{"formula": "RbIBr6", "sg": "#2", "xc": "r2SCAN meta-GGA", "ρ [g/cm³]": 3.701, "mean NN distance [Å]": 2.719, "cell length a [Å]": 5.503, "lattice constant b [Å]": 7.341, "c lattice constant [Å]": 8.396, "⟨d_NN⟩ (Rb site, 6-fold coordination) [Å]": 3.593}
{"formula": "HfZrCu2Ga2", "sg": "#164", "xc": "r2SCAN meta-GGA", "ρ [g/cm³]": 9.134, "mean NN distance [Å]": 2.571}
{"formula": "C24H10F24N10Co2", "sg": "P-1", "xc": "rVV10", "ρ [g/cm³]": 2.063, "mean NN distance [Å]": 1.305, "cell length a [Å]": 9.172, "lattice constant b [Å]": 9.233, "c lattice constant [Å]": 10.57, "⟨d_NN⟩ (Co site, 6-fold coordination) [Å]": 2.002}
{"formula": "NaSc2NbO6", "sg": "R3", "xc": "HSE06 hybrid DFT", "ρ [g/cm³]": 4.138, "mean NN distance [Å]": 2.019, "cell length a [Å]": 5.381, "c lattice constant [Å]": 14.49, "⟨d_NN⟩ (Na site, 3-fold coordination) [Å]": 2.272}
{"formula": "CdZn2HgSe3Te", "sg": "#9", "xc": "HSE06 hybrid DFT", "ρ [g/cm³]": 6.092, "mean NN distance [Å]": 2.553, "cell length a [Å]": 14.74, "lattice constant b [Å]": 8.555, "c lattice constant [Å]": 8.546, "conventional-cell β [°]": 125.1}
{"formula": "MgZn3Se3Te", "sg": "#44", "xc": "HSE06 hybrid DFT", "ρ [g/cm³]": 4.781, "mean NN distance [Å]": 2.514, "cell length a [Å]": 8.299, "lattice constant b [Å]": 8.331, "c lattice constant [Å]": 11.75, "⟨d_NN⟩ (Mg site, 4-fold coordination) [Å]": 2.607}
{"formula": "B6N3As2Sb", "sg": "Cm", "xc": "r2SCAN meta-GGA", "ρ [g/cm³]": 5.129, "mean NN distance [Å]": 1.715, "cell length a [Å]": 10.08, "lattice constant b [Å]": 3.077, "c lattice constant [Å]": 8.698, "conventional-cell β [°]": 114.7}
{"formula": "ZnCoCr3AlSe8", "sg": "#160", "xc": "r2SCAN meta-GGA", "remark": "not the ground state", "ρ [g/cm³]": 5.357, "mean NN distance [Å]": 2.463, "cell length a [Å]": 7.443, "c lattice constant [Å]": 18.20, "⟨d_NN⟩ (Co site, 4-fold coordination) [Å]": 2.421}